Calculated properties

[PBEsol] Ga3AlCu4Y2 (space group Amm2, no. 38): mean Al–neighbor distance (5 nearest neighbors) = 2.429 Å